At the r2SCAN+rVV10 level, a Zr atom (in Cl3Zr; bonded to 3 Cl, and to 2 O of the surface) of the adsorbed product of the step O-H* + ZrCl4 → O-ZrCl3* + HCl on HfO2 (amorphous, 6.7 surface OH per nm²) (at a coverage of 0.84/nm²) (remark: one small patch, and a learned potential made the glass; the product may have lower forms) shows a shortest Zr–Cl bond length of 2.37 Å, a maximum Zr–Cl bond length of 2.50 Å, a d_min(Zr_ads–O_surf) of 1.86 Å, a maximum bond length r_max(Zr–O_surf) of 2.16 Å and a Δz above the uppermost heavy atom of the adsorbate-free surface of 0.4 Å.